Within HSE12, NaCd<sub>2</sub>InS<sub>4</sub> [Cm] (in the AgCd<sub>2</sub>InS<sub>4</sub> lattice) is found to have an onset of strong absorption (10 per μm) of 4.046 eV, a reflectance at 589 nm of 14.54 %, a refractive index at 589 nm of 2.233, an extinction coefficient at 589 nm of 0.000, a refractive index at 193 nm of 2.345 and an extinction coefficient at 193 nm of 1.150.

Within HSE, TaCoSi [F-43m] is found to have an onset of strong absorption (10 per μm) of 2.438 eV, a reflectance at 589 nm of 44.26 %, a refractive index at 589 nm of 4.974, an extinction coefficient at 589 nm of 0.006, a refractive index at 193 nm of 2.284 and an extinction coefficient at 193 nm of 2.726.

In experiments on SrTiO3 (Pm-3m), the refractive index is 2.41 (visible light). cubic SrTiO3 [Pm-3m] was studied in GGA-PBEsol, where its onset of strong absorption (10 per μm) equals 2.605 eV, its refractive index at 589 nm equals 2.911, its extinction coefficient at 589 nm equals 0.021 and its refractive index at 193 nm equals 1.924.

CsMg<sub>3</sub>ZnPAs<sub>2</sub> [Pmm2] (ε<sub>biax</sub> = -1% in the (010) plane) was studied in GAM, where its onset of strong absorption (10 per μm) equals 2.275 eV, its reflectance at 589 nm equals 32.13 %, its refractive index at 589 nm equals 3.586, its extinction coefficient at 589 nm equals 0.321, its refractive index at 193 nm equals 1.039 and its extinction coefficient at 193 nm equals 1.917.

Within GGA-PBEsol, Fr<sub>2</sub>NiH<sub>4</sub> [I4/mmm] (pressurized to 3 GPa) is found to have an onset of strong absorption (10 per μm) of 2.638 eV, a reflectance at 589 nm of 15.46 %, a refractive index at 589 nm of 2.251, an extinction coefficient at 589 nm of 0.286, a refractive index at 193 nm of 2.008 and an extinction coefficient at 193 nm of 0.922.

Within GW (G0W0 from HSE06), Cu2BiYTe4 [P2/m, #10] is found to have an onset of strong absorption (10 per μm) of 2.285 eV, a reflectance at 589 nm of 40.22 %, a refractive index at 589 nm of 4.463, an extinction coefficient at 589 nm of 0.144, a refractive index at 193 nm of 1.454 and an extinction coefficient at 193 nm of 1.965.

PbS3 [P21/m] (at 1.5 GPa) was studied in GW (G0W0 from HSE06) (remark: doubtful), where its onset of strong absorption (10 per μm) equals 1.538 eV, its reflectance at 589 nm equals 41.79 %, its refractive index at 589 nm equals 3.960, its extinction coefficient at 589 nm equals 1.615, its refractive index at 193 nm equals 1.773 and its extinction coefficient at 193 nm equals 1.812.

Within r²SCAN, BaSrO<sub>4</sub> [C2/m] (pressurized to 8 GPa) is found to have an onset of strong absorption (10 per μm) of 6.808 eV, a reflectance at 589 nm of 9.732 %, a refractive index at 589 nm of 1.907, an extinction coefficient at 589 nm of 0.000, a refractive index at 193 nm of 2.319 and an extinction coefficient at 193 nm of 0.018.

Within EV93, CuAlSnSe<sub>4</sub> [Imma] is found to have an onset of strong absorption (10 per μm) of 1.876 eV, a reflectance at 589 nm of 29.80 %, a refractive index at 589 nm of 3.294, an extinction coefficient at 589 nm of 0.573, a refractive index at 193 nm of 1.872 and an extinction coefficient at 193 nm of 2.251.

Within GW (G0W0 from PBE), WTeO<sub>6</sub> [P3] is found to have an onset of strong absorption (10 per μm) of 3.955 eV, a reflectance at 589 nm of 16.61 %, a refractive index at 589 nm of 2.376, an extinction coefficient at 589 nm of 0.000, a refractive index at 193 nm of 1.613 and an extinction coefficient at 193 nm of 1.261.

TlAlPo<sub>2</sub> [I4/mcm] was studied in HSEsol, where its onset of strong absorption (10 per μm) equals 1.763 eV, its reflectance at 589 nm equals 39.51 %, its refractive index at 589 nm equals 4.193, its extinction coefficient at 589 nm equals 0.871, its refractive index at 193 nm equals 1.230 and its extinction coefficient at 193 nm equals 2.284.

AlSCl [R3m] was studied in DD-r2SCANH, where its onset of strong absorption (10 per μm) equals 7.482 eV, its reflectance at 589 nm equals 9.050 %, its refractive index at 589 nm equals 1.861, its extinction coefficient at 589 nm equals 0.000, its refractive index at 193 nm equals 2.266 and its extinction coefficient at 193 nm equals 0.002.

Sr<sub>2</sub>LaTaO<sub>6</sub> [R-3] was studied in HSE, where its onset of strong absorption (10 per μm) equals 5.938 eV, its reflectance at 589 nm equals 10.47 %, its refractive index at 589 nm equals 1.957, its extinction coefficient at 589 nm equals 0.000, its refractive index at 193 nm equals 2.821 and its extinction coefficient at 193 nm equals 0.433.

Within LAK, CdSnBr<sub>6</sub> [R-3] is found to have an onset of strong absorption (10 per μm) of 2.486 eV, a reflectance at 589 nm of 17.67 %, a refractive index at 589 nm of 2.433, an extinction coefficient at 589 nm of 0.186, a refractive index at 193 nm of 2.188 and an extinction coefficient at 193 nm of 0.899.

Within DD-PBE0, Mg4ZnCdS6 [C2] is found to have an onset of strong absorption (10 per μm) of 4.423 eV, a reflectance at 589 nm of 18.28 %, a refractive index at 589 nm of 2.494, an extinction coefficient at 589 nm of 0.000, a refractive index at 193 nm of 3.186 and an extinction coefficient at 193 nm of 1.624.

Within RS-DDH, AgScF4 [P4/mmm] is found to have an onset of strong absorption (10 per μm) of 7.326 eV, a reflectance at 589 nm of 4.786 %, a refractive index at 589 nm of 1.560, an extinction coefficient at 589 nm of 0.000, a refractive index at 193 nm of 1.727 and an extinction coefficient at 193 nm of 0.003.